Task: estimate the r2SCAN meta-GGA result for lithium palladium silver hydride (LiPd2AgH2) in Cmmm.
Answer: average Bader charge of Li 0.87 e, average Bader charge of Pd -0.27 e, average Bader charge of Ag 0.02 e and average Bader charge of H -0.18 e

Task: estimate the r2SCAN meta-GGA result for VFeZn in P3m1.
Answer: mean Bader basin volume V_Bader of V 11.3 Å^3, mean Bader basin volume V_Bader of Fe 13.5 Å^3 and mean Bader basin volume V_Bader of Zn 13.3 Å^3

Task: estimate the r2SCAN meta-GGA result for thallium palladium platinum sulfide (Tl2Pd3PtS6) in P-3m1.
Answer: electron effective mass mn* (density of states) 0.82 m_0, effective DOS Nc (T = 300 K) 1.9e+19 per cm³, CB1–CB2 separation 0.59 eV, hole eff. mass 0.77 m_0, hole density-of-states effective mass 2.3 m_0 and effective density of states in the valence band at room temperature 9e+19 per cm³

Task: estimate the r2SCAN meta-GGA result for Cl2H12Sr7 in P-6.
Answer: valence-band separation Ev1 − Ev2 0.00 eV